ωB97M-V/C-PCM//B3LYP-D4 gives the aqueous cleavage of the Si-N bond of Si(SiH3)(NH2)2-NHSiH3 (a cluster model of silicon-rich nitride) by HF2⁻ (3 additional explicit water molecules, 1 M etchant, associative mechanism) (remark: this method missed its lab check; probably overstates the barrier, as another protonated group would leave first; ωB97M-V's Si-N barriers are far below those from measured etch rates) a ΔG‡ at 25 °C (maximum rise in G from the reactants or any prior minimum) of 59.9 kJ mol⁻¹ and a log10(k_Eyring/s⁻¹) per bond at 25 °C with 1 mol/L etchant of 2.3.
HSE06-D3(BJ)//r²SCAN+rVV10 gives the etch step (*Si)2SiCl2 + HF(g) → (*Si)SiCl2F + *SiH (HF breaking the Si-Si back bond; once the site has reacted with 1 Cl2) on (100) silicon with a 2×1 dimer reconstruction and every dimer atom singly Cl-terminated (1.18 nm² supercell) (remark: includes the strain of a crowded layer; its k-points omit Γ, so the gap may be too wide) a theoretical energy gap Eg of the thin slab with its surface states prior to the reaction of 2.06 eV, a highest occupied level of the slab relative to the vacuum level before reaction of -6.50 eV, an energy of the lowest unoccupied state of the initial slab, referenced to vacuum of -4.43 eV, a theoretical gap between the highest occupied and lowest unoccupied levels of the thin slab at the TS, including surface states of 1.69 eV and a theoretical post-reaction thin-slab bandgap (products adsorbed, surface states included) of 2.10 eV.
r²SCAN on r²SCAN+rVV10 geometries predicts that a Si atom (in C2H8NOSi; bonded to H, O and N, and to O of the surface) of the adsorbed product of the step O-SiH(NMe2)2* + H2O → O-SiH(NMe2)(OH)* + HNMe2 (earlier: SiH(NMe2)3 binds at O-H and loses NMe2 as HNMe2) on low-cristobalite SiO2 (101) facet terminated by single silanols at 4.9/nm² (adsorption density 0.61 nm⁻²) (remark: the product may have lower forms) has a Si Bader charge (ground state) of 3.04 e, a Bader charge of Si with the core hole (hole charge included) of 2.96 e and an adsorbate's uptake of Bader electrons in response to core ionisation (overstates the charge transfer) of 0.22.
ωB97M-V//ωB97X-D3(BJ) predicts that gaseous WOF4(AsH3) (name: (arsine)tetrafluorooxotungsten) has an arsenic 4p content of the orbital vacated by vertical electron removal of 60 %, an arsenic 4s content of the orbital vacated by vertical electron removal of 10 %, a hydrogen 1s content of the orbital vacated by vertical electron removal of 10 %, a fluorine 2p content of the orbital vacated by vertical electron removal of 9 %, an oxygen 2p content of the orbital vacated by vertical electron removal of 6 % and a √⟨r²⟩ of the orbital emptied upon vertical ionization of 1.9 Å.
B2GP-PLYP-D3(BJ)//ωB97X-D3(BJ) gives gaseous WF6(PMe3) (name: hexafluoro(trimethylphosphine)tungsten) (remark: not checked against measurements) a vertical ionization energy of 10.30 eV, an adiabatic ionisation energy (cation relaxes to weakly associated fragments) of 7.43 eV, an EA_vert of 1.36 eV, an adiabatic electron affinity (anion is a weakly bound complex of fragments) of 2.61 eV and a vertical electron detachment energy of the weakly bound anionic fragment complex of 3.73 eV.
LDA predicts that In-Y co-doped wurtzite AlN with 4.17% In and 4.17% Y on the cation sites (zero pressure, one Al44In2Y2N48 SQS, single-domain state) (remark: not checked against measurements) has an e33 of 1.70 C/m², an e31 of -0.68 C/m², an e15 of -0.38 C/m² and a piezoelectric modulus e31,f of a laterally clamped film of -1.27 C/m².
HSE06 (partly with r²SCAN force constants) + T-matrix and Boltzmann transport predicts that In-site Ga (Ga_In) in zinc-blende InP (F-43m) (electrically neutral, 1x10^20 defects/cc) (remark: the same calculation in r2SCAN missed its lab check) has a 300 K lattice thermal conductivity with phonon MFPs boundary-limited to 20 nm of 4.32 W/m·K, a 300 K lattice thermal conductivity with phonon MFPs boundary-limited to 100 nm of 10.8 W/m·K and a 300 K lattice thermal conductivity with phonon MFPs boundary-limited to 1000 nm of 25.8 W/m·K.
LC-ωPBE-D3(BJ)/SMD//B3LYP-D4 gives the aqueous cleavage of the Ge-O bond of GeH(GeH3)2-OH (a cluster model of germanium) by HF2⁻ (3 further explicit waters, etchant at 1 mol/L, associative path) (remark: this method missed its lab check) a ΔG‡ at 25 °C (maximum rise in G from the reactants or any prior minimum) of 50.5 kJ mol⁻¹ and a log10(k_Eyring/s⁻¹) per bond at 25 °C with 1 mol/L etchant of 4.0.
r2SCAN gives Si-site B next to a vacancy on the N sublattice (B_Si–V_N) in beta-Si3N4 (P63/m) (charge +2, Cs symmetry, atom: the defect's B, with 3 N as neighbours) a largest eigenvalue of the on-site force-constant matrix (all other atoms held fixed) of 38.0 eV/Å², an on-site force constant along the intermediate principal axis (all other atoms fixed) of 34.5 eV/Å² and a smallest eigenvalue of the on-site force-constant matrix with all other atoms held fixed of 15.0 eV/Å².
rev-vdW-DF2 gives Cl(ads) on WSi2(112) (tetragonal, Si termination, Si precoverage 14.5 nm⁻²) (1.24 nm² surface supercell) (remark: the surface itself rearranges; the search may have missed a lower arrangement of the layer) a sum of net atomic Bader charges over the adsorbate of -0.74 e, a change in surface work function after adsorption of 0.19 eV and a highest-frequency harmonic mode of the adsorbate of 322 cm⁻¹.
r2SCAN gives an In atom (bonded to 5 O; 3.08 Å from the defect) at interstitial H (charge -1; as a hydroxyl; nearest metals Ga at 2.7 Å, Zn at 2.7 Å, In at 2.9 Å, In at 2.9 Å and In at 3.1 Å) in amorphous In-Ga-Zn-O (In:Ga:Zn = 2:2:1) (remark: not checked against measurements; a learned potential made the glass; metals trap two of the electrons, and in HSE06 such forms are almost never as stable as charge +1; without the cell's charged background, about 0.2 eV higher per unit of positive charge; with the core hole its sign may differ) a ΔEB(In 1s, initial state) with respect to the pristine-film In average of -0.20 eV and an In 1s binding energy shift in the initial-state approximation, relative to the same atom without the defect of 0.14 eV.
RPBE//rev-vdW-DF2 predicts that the carbon-depositing step CCCC* → CCC* + C* on the (321) face of molybdenum (remark: not checked against measurements) has an energy of reaction with all species adsorbed separately of -0.26 eV.
r2SCAN gives Si at the Ru/TiN coincidence phase boundary, (0001) plane of Ru against the Ti-terminated (111) plane of TiN (solute on an Ru site 1.2 Å from the interface, one per 1.01 nm², 16:13 cell match, 13.9° rotation, TiN strain 0.3% and 0.3%) (remark: not checked against measurements; an idealized interface, with no sites tried inside the TiN) an energy of the segregated solute minus that of the solute on a substitutional site in bulk Ru of -0.61 eV.
PBEsol with a finer k-mesh on r²SCAN+rVV10 geometries gives a short-circuited Al(110)/wurtzite AlN(0001)/Al(110) capacitor (8 cation layers, fcc aluminum pseudomorphic to the film, single ferroelectric domain, abrupt junctions) (remark: the same calculation in HSE06 missed its lab check) a Φn (P pointing away from the interface) of 1.90 eV, an electron barrier height for polarization directed toward the interface of 1.94 eV, a Φp (P pointing away from the interface) of 2.32 eV and a φBp at the interface where P points from the film into the electrode of 2.28 eV.
LDA gives Ca-Zr co-doped wurtzite AlN with 16.7% Ca and 16.7% Zr on the cation sites ((0001) epitaxial film, -2% biaxial strain, alloy modeled by one Al32Ca8Zr8N48 SQS) (remark: the same calculation in r2SCAN+rVV10 missed its lab check) a high-frequency dielectric constant perpendicular to the c axis of 5.57 and an optical dielectric constant along the c-axis of 5.74.
r²SCAN on HSE06 geometries predicts that a vacancy on the O sublattice (V_O) in monoclinic ZrO2 (charge -1, spin 1/2, on the O site with 4 Zr at a mean 2.21 Å, about C1 symmetry, nucleus: Zr with 6 O at 2.07 to 2.26 Å, 3.43 Å from the atom with the most spin) has a site spin magnetisation (Voronoi-cell integration) of 0.079 electrons.
LDA predicts that perovskite-type SrTiO3 ((110) film at +0.5% biaxial strain, space group Cc, pseudocubic axes a ≤ b, single domain at 0 K and fixed strain) (remark: the same calculation in r2SCAN+rVV10 missed its lab check; a very soft mode makes the permittivity uncertain normal to the film; functionals disagree over twofold along one direction; functionals disagree on how polar it is; the cell is polar, so this may be a frozen ferroelectric's response; its symmetry isn't settled; omits the quantum motion that keeps real SrTiO3 non-polar) has a lowest principal static dielectric constant of 660, an intermediate principal value of the static permittivity tensor of 2490 and a largest eigenvalue of the static dielectric tensor of 6150.
r²SCAN+rVV10 predicts that the reaction Ga-O + H2 → Ga-H + H-O of one molecule with one Ga-O bond in InGaZnO4 in non-crystalline form (at one 2.01 Å bond picked as typical, with the attacked Ga bonded to 5 O, and the leaving O to 2 Ga and 2 Zn at angles of 89°, 106° and 126° to the bond, with the molecule beside it, before it reacts) (remark: a learned potential made the glass; other bonds change too) has an attacked-Ga Bader charge of 1.88 e, a QTAIM charge of the leaving O atom of -1.30 e, a Bader charge on the attacking H atom of the molecule of 0.02 e and a net atomic charge of the transferred H from Bader analysis of -0.05 e.
ωB97M-V//ωB97X-D3(BJ) gives gaseous OsO2F2 (name: difluorodioxoosmium) an osmium 5d content of the orbital vacated by vertical electron removal of 58 %, a fluorine 2p content of the orbital vacated by vertical electron removal of 20 %, an oxygen 2p content of the orbital vacated by vertical electron removal of 14 %, an osmium 6s content of the orbital vacated by vertical electron removal of 6 % and a √⟨r²⟩ of the orbital emptied upon vertical ionization of 1.4 Å.
r²SCAN+rVV10 predicts that the phosphorus adatom on graphene (remark: not checked against measurements; functionals disagree on its spin) has an Eb of the adatom relative to the free atom (negative = bound) of -0.135 eV.
r²SCAN on r²SCAN+rVV10 geometries predicts that a free-standing (101) film of 5 cation layers cut from tetragonal (P42/nmc) Hf0.5Zr0.5O2 (indexed on a 3.6 × 3.6 × 5.2 Å cell, Hf and Zr in alternate planes, with 1 HF taken up on each face per 45 Å² cell) (remark: not checked against measurements; sensitive to the arrangement of H) has an abs. face-to-face vacuum-level offset of 0.08 eV.
r²SCAN+rVV10 gives P21/c ZrO2 co-doped with 6.25% Gd and 3.12% Ti on the cation sublattice, charge-compensated by vacancies on 1.56% of O sites (fully relaxed, single Zr29Gd2TiO63 SQS) an ECN(Gd) of 6.7, an average length of bonds to Gd of 2.290 Å, an ECN(Zr) of 6.6, an average length of bonds to Zr of 2.140 Å, an ECN(Ti) of 5.3 and an average length of bonds to Ti of 1.965 Å.
r²SCAN-D4//ωB97X-D3(BJ) predicts that the gas-phase dissociative electron attachment e⁻ + In(C5Me5)Me → InMe⁻ + C5Me5 (remark: not checked against measurements) has a thermodynamic threshold energy at 0 K of 0.70 eV.
optB88-vdW//rev-vdW-DF2 predicts that Mo(NH)F adsorbed on Mo/N-terminated β-Mo2N(001) (remark: the same calculation in rev-vdW-DF2 missed its lab check) has a reaction energy to form it from solid molybdenum and gaseous HF, NH3 and H2 of -1.63 eV.
PBE0-D3(BJ)/SMD//B3LYP-D4 gives HF-assisted hydrolysis of the Si–O bond in the SiO2 cluster model Si(OH)3-OSi(OH)3 in aqueous solution (with 3 extra explicit water molecules and 1 M etchant, via an associative route other than the lowest route identified) (remark: this method missed its lab check) a ΔG‡ at 25 °C (maximum rise in G from the reactants or any prior minimum) of 85.4 kJ mol⁻¹.
PBE0-D3(BJ) predicts that gaseous NCl2 has a d(N-Cl), centre to ligand of 1.685 Å, an IAO atomic charge at the N center of -0.32 e and an atoms-in-molecules (AIM) charge of the central N atom of -0.24 e.
ωB97M-V/SMD//B3LYP-D4 gives the first intermediate in the aqueous cleavage of the Ge-N bond of Ge(OH)3-NHGe(OH)3 (a cluster model of the oxidised surface of a nitride of Ge) by H2O2 (keeping its O-O bond) (3 further explicit waters, etchant at 1 mol/L, associative path; at this point: adduct) a Ge-N Wiberg bond order (bond to the leaving group) of 0.77, a central Ge atomic charge (IAO) of 1.67 e and a net atomic charge of the leaving N from IAO population analysis of -1.08 e.
LDA on rescaled PBEsol geometries gives a kink in the alternating A- and B-type close-packed steps on the (0001) surface of hexagonal Ru (P63/mmc) (no reconstruction, from the (-1 3 -2 18) vicinal surface with 8.4 Å wide terraces and a kink-kink distance of 6.7 Å, average of A- and B-type steps) (remark: the same calculation in r2SCAN+rVV10 missed its lab check) a kink energy of 327 meV, an average thermal kink spacing estimated at 25 °C for non-interacting kinks of 45000 nm, an average thermal kink spacing estimated at 200 °C for non-interacting kinks of 410 nm and an average thermal kink spacing estimated at 400 °C for non-interacting kinks of 38 nm.
rev-vdW-DF2 gives the reaction cyclo[CH(SiH)CHCHCHCH]* → cyclo[CH(Si)CHCHCHCH]* + H* on Ni/Si-terminated NiSi(010) (axes b < a < c) (remark: this method missed its lab check) an activation energy from the adsorbed reactant of 0.63 eV.
r²SCAN ΔSCF on r²SCAN+rVV10 geometries predicts that a C atom (in C4MoO4; bonded to O and Mo; one of 3 alike) of reacted Mo(CO)6 (split into C4MoO4 (on Ir) and 2 × CO (on Ir)) on clean Ir(111) (adsorption density 0.98 nm⁻²) (remark: its lab check passed, but had no case like this; other products may be lower) has a C 1s core-level binding energy relative to EF (calibrated against one experimental peak) of 285.56 eV.
HSE06 on r²SCAN geometries gives an O atom (bonded to 3 In; 2.51 Å from the defect) at an O vacancy (charge +2; the missing O was bonded to 4 In; nearest metals In at 2.3 Å, In at 2.3 Å, In at 2.6 Å, In at 2.6 Å and In at 3.3 Å) in amorphous In-Ga-Zn-O (In:Ga:Zn = 4:2:3) (remark: such values missed their lab check; a learned potential made the glass) a ¹⁷O quadrupolar coupling constant C_Q of 6.60 MHz.
ωB97M-V without VV10//ωB97X-D3(BJ) gives gaseous AlMe3 (name: trimethylaluminium (TMA)) (remark: not checked against measurements) a mean static electronic polarisability of 9.89 Å³.